Computed values

At the DFT-PBEsol level, the band of the antisymmetric C-H stretch of CH3 bonded to N (the higher in wavenumber of 2 such; 5 modes per cell) at the reacting site after the step O-SiMe3* + Sn(NMe2)4 → O-Sn(NMe2)3* + SiMe3(NMe2) (earlier: SiMe3(NMe2) binds at O-H and loses NMe2 as HNMe2) on (101)-oriented alpha-cristobalite SiO2 with 4.9 Q3 Si-OH surface sites per nm² (1.6 nm² per periodic cell) (remark: not checked against measurements; the product may have lower forms) shows an IR intensity per cell with the field normal to the surface of 8.8 km/mol.